Calculated properties

Crystal	Symmetry	Theory	Result
Ta2AuS4	Imm2, orthorhombic	DFT-r2SCAN	Au 5d PDOS at EF (states/eV/Au atom) 0.039; Ta 5d PDOS at EF (states/eV/Ta atom) 1.14; S 3p PDOS at EF (states/eV/S atom) 0.16
YSc2Ag	Pnma	DFT-r2SCAN	Y 4d PDOS at EF (states/eV/Y atom) 0.68; Sc 3d PDOS at EF (states/eV/Sc atom) 0.87; Ag 4d PDOS at EF (states/eV/Ag atom) 0.050
YPO	Pnma, orthorhombic	DFT-r2SCAN	Y 4d PDOS at EF (states/eV/Y atom) 0.001; P 3p PDOS at EF (states/eV/P atom) 0.003; O 2p PDOS at EF (states/eV/O atom) 0.00
PdBa2Si3	Fmmm, orthorhombic	DFT-r2SCAN	Ba 5d PDOS at EF (states/eV/Ba atom) 0.56; Pd 4d PDOS at EF (states/eV/Pd atom) 0.34; Si 3p PDOS at EF (states/eV/Si atom) 0.59
Ga4AgPdY2	Amm2, orthorhombic	DFT-r2SCAN	Y 4d PDOS at EF (states/eV/Y atom) 0.50; Pd 4d PDOS at EF (states/eV/Pd atom) 0.12; Ag 4d PDOS at EF (states/eV/Ag atom) 0.049; Ga 4s PDOS at EF (states/eV/Ga atom) 0.022; Ga 4p PDOS at EF (states/eV/Ga atom) 0.17
Zr3Cu2Ga4	C2/m	DFT-r2SCAN	Zr 4d PDOS at EF (states/eV/Zr atom) 0.76; Cu 3d PDOS at EF (states/eV/Cu atom) 0.12; Ga 4s PDOS at EF (states/eV/Ga atom) 0.008; Ga 4p PDOS at EF (states/eV/Ga atom) 0.18
SnCu2NaF8	Cmmm, orthorhombic	r²SCAN+U	Cu 3d PDOS at EF (states/eV/Cu atom) 1.61; Sn 5s PDOS at EF (states/eV/Sn atom) 0.014; Sn 5p PDOS at EF (states/eV/Sn atom) 0.009; F 2p PDOS at EF (states/eV/F atom) 0.062
IrNi5Hf2	Pbam, orthorhombic	DFT-r2SCAN	Hf 5d PDOS at EF (states/eV/Hf atom) 0.12; Ni 3d PDOS at EF (states/eV/Ni atom) 0.61; Ir 5d PDOS at EF (states/eV/Ir atom) 0.63
LaFe2SiP	I4mm	DFT-r2SCAN	La 5d PDOS at EF (states/eV/La atom) 0.31; La 4f PDOS at EF (states/eV/La atom) 0.062; Fe 3d PDOS at EF (states/eV/Fe atom) 0.56; Si 3p PDOS at EF (states/eV/Si atom) 0.11; P 3p PDOS at EF (states/eV/P atom) 0.080
SnPt5Mn	P4/mmm, tetragonal	DFT-r2SCAN	Mn 3d PDOS at EF (states/eV/Mn atom) 0.21; Pt 5d PDOS at EF (states/eV/Pt atom) 0.51; Sn 5s PDOS at EF (states/eV/Sn atom) 0.055; Sn 5p PDOS at EF (states/eV/Sn atom) 0.23
Ru4La7C9	C2/m, monoclinic	DFT-r2SCAN	La 5d PDOS at EF (states/eV/La atom) 0.49; La 4f PDOS at EF (states/eV/La atom) 0.074; Ru 4d PDOS at EF (states/eV/Ru atom) 0.51; C 2p PDOS at EF (states/eV/C atom) 0.16
La2Zn2Sn3	Cmcm	DFT-r2SCAN	La 5d PDOS at EF (states/eV/La atom) 0.30; La 4f PDOS at EF (states/eV/La atom) 0.071; Zn 3d PDOS at EF (states/eV/Zn atom) 0.005; Sn 5s PDOS at EF (states/eV/Sn atom) 0.020; Sn 5p PDOS at EF (states/eV/Sn atom) 0.18
Rb2AgPbF6	Fm-3m	DFT-r2SCAN	Ag 4d PDOS at EF (states/eV/Ag atom) 0.46; Pb 6s PDOS at EF (states/eV/Pb atom) 0.32; Pb 6p PDOS at EF (states/eV/Pb atom) 0.014; F 2p PDOS at EF (states/eV/F atom) 0.11
Al3CuMg2	P6_3/mmc, hexagonal	DFT-r2SCAN	Cu 3d PDOS at EF (states/eV/Cu atom) 0.10; Al 3p PDOS at EF (states/eV/Al atom) 0.29
Ba3Pd4Zn4	I-43m	DFT-r2SCAN	Ba 5d PDOS at EF (states/eV/Ba atom) 0.95; Pd 4d PDOS at EF (states/eV/Pd atom) 0.22; Zn 3d PDOS at EF (states/eV/Zn atom) 0.010
Al2Cu2PdIrZr2	P-4m2, tetragonal	DFT-r2SCAN	Zr 4d PDOS at EF (states/eV/Zr atom) 0.90; Ir 5d PDOS at EF (states/eV/Ir atom) 0.50; Pd 4d PDOS at EF (states/eV/Pd atom) 0.15; Cu 3d PDOS at EF (states/eV/Cu atom) 0.23; Al 3p PDOS at EF (states/eV/Al atom) 0.36